Q³ α-cristobalite SiO2(101) surface (4.9 SiOH nm⁻²), band of the Mo-O stretch of O bonded to Mo (the lower in wavenumber of 2 such; one mode per cell) at the reacting site after the step O-SiMe3* + MoO2Cl2 → O-MoO2Cl* + SiMe3Cl (earlier: SiMe3(NMe2) binds at O-H and loses NMe2 as HNMe2), cell area 1.6 nm² | PBEsol (remark: not checked against measurements; the product may have lower forms; rough, from few k-points) | IIR per cell (in-plane, x + y): 230 km/mol